{"formula": "triclinic NaHf₅Te₁₀", "sg": "#2", "xc": "r²SCAN+rVV10", "density [g cm⁻³]": 7.22, "energy relative to the most stable decomposition products [meV/atom]": 2, "E_coh [eV/atom]": 4.72, "density of states at the Fermi level [per eV per atom]": 0.34}
{"formula": "cubic Co₂FeSi", "sg": "#225", "case": "neutral cobalt monovacancy", "xc": "DFT (r2SCAN)", "total magnetic moment difference (cell with one vacancy minus perfect cell) [μB]": -2.72}
{"formula": "hcp zirconium(0001) surface", "xc": "r²SCAN+rVV10", "vacuum work function [eV]": 4.34, "expt.": "Zr (P63/mmc): work function = 4.12 eV (thermionic emission)"}
{"formula": "NaBiTi2O6", "sg": "R3", "xc": "r²SCAN, quasi-harmonic to first order", "r²SCAN orientation-averaged coefficient of linear thermal expansion at 300 K [×10⁻⁶ K⁻¹]": 9.5, "r2SCAN average linear TEC in the range 300–1000 K [×10⁻⁶ K⁻¹]": 10.4, "r2SCAN-calculated mean Grüneisen constant at 300 K": 1.16, "(∂P/∂T)_V at 300 K (r2SCAN) [MPa/K]": 3.22}
{"formula": "wurtzstannite Cu₂MnGeSe₄", "xc": "DFT (r2SCAN)", "volume [A^3/atom]": 22.3}
{"formula": "tetragonal Er₅Pd₂Te", "sg": "#140", "xc": "DFT (r2SCAN)", "remark": "4f moments left out", "magnetic moment per atom [μB per atom]": 0.00}
{"formula": "triclinic NaBa₇Sr₈(O₂)₁₆", "sg": "#1", "xc": "r²SCAN0", "calculated energy gap [eV]": 2.73}
{"formula": "Ta₄AlC₃ MAX phase", "case": "isolated Y solute atom", "xc": "DFT (r2SCAN)", "dissolution energy of yttrium [eV]": -0.82, "solution energy of Y at the solubility limit [eV]": 0.61, "ΔV_rel(Y) [Å3]": 6.5}
{"formula": "rhombohedral Mg₄Pd₅Sb₄", "sg": "#160", "xc": "r²SCAN+rVV10", "shear elastic modulus [GPa]": 35, "modulus of elasticity in tension [GPa]": 94}
{"formula": "YSb15Br48", "sg": "Cm", "case": "(111) surface", "xc": "r²SCAN+rVV10", "surface energy per unit area [J/m2]": 0.17}
{"formula": "ScNiP", "sg": "Pnma", "xc": "DFT (PBEsol)", "density [g cm⁻³]": 5.51, "energy relative to the most stable decomposition products [meV/atom]": -110, "density of states at the Fermi level [per eV per atom]": 0.07}
{"formula": "MnP-type molybdenum monoarsenide", "sg": "#62", "xc": "DFT (r2SCAN)", "volume [A^3/atom]": 16.3}
{"formula": "Sc3AsS2", "sg": "Immm", "xc": "r²SCAN+rVV10", "magnetic moment per atom [μB per atom]": 0.00}
{"formula": "Cu16Ga15OsSe24S8", "sg": "P1", "xc": "DFT (r2SCAN)", "volume [A^3/atom]": 20.9}
{"formula": "orthorhombic TiCuAl", "sg": "#74", "xc": "DFT (PBEsol)", "maximum atomic magnetic moment μ_max [μB]": 0.65, "magnetization [T]": 0.24, "magnitude of the spin polarisation P at the Fermi energy [%]": 21, "energy advantage of parallel spin alignment over the best alternative arrangement [meV per magnetic atom]": 11}
{"formula": "cubic Li₂Ga₃SbO₈", "sg": "#212", "xc": "DD-r²SCANH with spin-orbit coupling", "energy by which the lowest direct gap exceeds the band gap with the DD-r2SCANH functional [eV]": 0.03}
{"formula": "Pr3Ga5O12", "sg": "Ia-3d", "xc": "DFT (r2SCAN)", "density [g cm⁻³]": 6.41, "energy relative to the most stable decomposition products [meV/atom]": -16, "expt.": "density = 6.4 g/cm³ (garnet)"}
{"formula": "orthorhombic Ni₄Nb₂O₉(100) surface", "sg": "#60", "xc": "RPBE", "DFT-RPBE adsorption energy E_ads of H [eV]": -0.62, "DFT-RPBE adsorption energy E_ads of S [eV]": 0.57, "difference in energy of adsorption (H minus S) at the GGA-RPBE level [eV]": -1.19}
{"formula": "orthorhombic ZnBe₂S₃", "sg": "#36", "xc": "r²SCAN+rVV10, for its lowest face", "surface formation energy per unit area [J/m2]": 0.72, "surface IP [eV]": 6.87}
{"formula": "cubic MnPt₃B(210) surface", "sg": "#221", "xc": "DFT (r2SCAN)", "remark": "perhaps lowered by a distortion", "surface energy per unit area [J/m2]": 0.93}
{"formula": "Ag2CdSiTe3S", "sg": "Cm", "case": "(001) surface", "xc": "DFT (r2SCAN)", "surface energy per unit area [J/m2]": 0.24}
{"formula": "L21 Ir₂MnGa", "xc": "DFT (r2SCAN)", "maximum atomic magnetic moment μ_max [μB]": 3.78, "magnetization [T]": 0.00, "magnitude of the spin polarisation P at the Fermi energy [%]": 0.00, "energy advantage of parallel spin alignment over the best alternative arrangement [meV per magnetic atom]": -19}
{"formula": "cubic ErCu₄Ag(211) surface", "sg": "#216", "xc": "r²SCAN+rVV10", "surface energy per unit area [J/m2]": 1.89}
{"formula": "Heusler PrAu₂In", "xc": "DFT (r2SCAN)", "E_f [eV/atom]": -0.75}
{"formula": "CaMn4O8", "sg": "P-1", "xc": "DFT (r2SCAN)", "E_f [eV/atom]": -2.25}
{"formula": "monoclinic SnMo₅O₈(011) surface", "sg": "#14", "xc": "DFT (r2SCAN)", "remark": "on (011), next to Mo and O", "r2SCAN activation energy for dissociation of adsorbed H₂ [eV]": 0.41, "r2SCAN E_act for surface dissociation of H₂ (gas-phase initial state) [eV]": 0.186, "DFT-r2SCAN energy of side-by-side H₂ dissociation products [eV]": -0.62, "r2SCAN transition-state energy for H₂ dissociation [eV]": 0.19}
{"formula": "tetragonal BeAl₂SiN₄", "sg": "#121", "xc": "DFT (r2SCAN)", "bulk modulus B [GPa]": 219}
{"formula": "Zn12Ge5O21(SO3)", "sg": "P1", "case": "(1-10) surface", "xc": "DFT (r2SCAN)", "surface energy per unit area [J/m2]": 0.90}
{"formula": "orthorhombic LaNi₄Pt", "sg": "#65", "case": "neutral nickel monovacancy", "xc": "DFT (r2SCAN)", "total magnetic moment difference (cell with one vacancy minus perfect cell) [μB]": -0.48}
{"formula": "Gd2AsI2", "sg": "P-3m1", "xc": "r²SCAN+rVV10", "shear elastic modulus [GPa]": 17, "modulus of elasticity in tension [GPa]": 44}
{"formula": "orthorhombic calcium orthostannate (Ca₂SnO₄)", "sg": "#61", "case": "(100) surface", "xc": "DFT (r2SCAN)", "surface energy per unit area [J/m2]": 1.20}
{"formula": "tetragonal LiPd₆As(001) surface", "sg": "#139", "xc": "learned potential, on a structure that it relaxed and DFT didn't", "ΔE_H* (MLFF energy and relaxation, not DFT-relaxed) [eV]": -0.47, "CO adsorption energy from a machine learning potential (structure relaxed with that potential, not DFT) [eV]": -1.28, "MLIP adsorption energy of H relative to that of CO (MLIP-relaxed structure, no DFT relaxation) [eV]": 0.80}